DFT results

Task: estimate the r2SCAN on r2SCAN+rVV10 geometries result for a free-standing (100) slab of polar orthorhombic (Pca21) Hf$_{0.5}$Zr$_{0.5}$O$_{2}$ with 6 cation layers (polar axis c, Hf and Zr in alternate planes, 1×2 cell, bare, doped with 1 Mg for Hf and 1 O vacancy per 51 Å² cell, dopants in the second cation layer at the face with the lower vacuum level before doping) (remark: the same calculation in r2SCAN+rVV10 missed its lab check; the doped film is only metastable with the dopants in the middle; includes a rearrangement of a face with the dopants in the middle).
Answer: segregation energy from the film's middle (negative if favorable) -0.564 eV per Mg